| compound | symmetry | method | result |
|---|---|---|---|
| Cs2Bi2PaS6 | C2/m | r2SCAN+rVV10 | ΔH_f -1.22 eV/atom |
| K2ReI6 (dipotassium hexaiodorhenate) | P21/c | r2SCAN+rVV10 | m_h* (∥ b) 2.0 mₑ; hole effective mass along the a axis 2.4 mₑ; hole effective mass perpendicular to the ab plane 40 mₑ |